## Mo2 Te8 Ti1 W1 [Pmm2], under uniaxial strain of +0.75% in the [100] direction
rev-vdW-DF2 results
maximum first-shell bond length around titanium: 2.794 angstrom
⟨ε⊥⟩: -0.238 %

## C6 Ge1 Si5 [P3m1], at p = 2 GPa
GFN1-xTB (tight binding) results
theoretical bandgap: 2.3 eV

## ordered Sn₀.₂₅Si₀.₂₅Ge₀.₅ [P3m1], +2.4% strain along [11-20], no Poisson relaxation
GFN1-xTB (tight binding) results
lowest optical phonon frequency at Γ (imaginary shown as negative): 33.76 1/cm

## F4 Mg1 Na2 [I4/mmm]
PBE+D3(BJ) results
mean atomic volume: 13 Å³/atom